DFT results

DFT-LDA run on TaAsCl (P-6m2), P-6m2 order with 0% unlike pairs (remark: doubtful: it includes the strain energy of another functional's geometry) finished: E_form = -0.7 eV atom⁻¹
DFT-LDA run on rhombohedral ScAlO3 (R32) finished: frequency of the lowest Γ-point optical mode (negative values denote imaginary frequencies) = 214.4 cm-1, average high-frequency dielectric constant = 4.133, polarization-averaged long-wavelength refractive index = 2.033, birefringence (n_e − n_o) = -0.067
r2SCAN meta-GGA run on trigonal TiPd3Al2 (P-3m1), lattice fixed to that of TiNi3Al2 finished: electronic density of states near the Fermi level (within about 0.2 eV) = 0.293 states/eV per atom
PET-OMat-S (machine-learned potential) run on Sb2SeTe2, sheet, -3% biaxial strain in its plane finished: E(ε) − E(0) = 12.03 meV/atom, mean normal membrane stress (tension positive) = -2.024 N/m